LaCoNiGa₅ (space group C2, #5) by r²SCAN+rVV10 → density of states N(E) averaged over approximately E_F ± 0.4 eV 0.394 states/eV per atom
Pt5NiAs (space group P4/mmm) by SOGGA11 → density of states N(E) averaged over approximately E_F ± 0.4 eV 1.075 states/eV per atom, maximum local spin moment 0.871 μ_B
Ta3Nb3W4Mo4 (space group Amm2), Amm2 order with 50% unlike pairs by HSE06 hybrid DFT → density of states N(E) averaged over approximately E_F ± 0.4 eV 0.529 states/eV per atom
RhNiPt₂Al₄ (space group Imm2, #44) by r²SCAN+rVV10+SOC → density of states N(E) averaged over approximately E_F ± 0.4 eV 0.409 states/eV per atom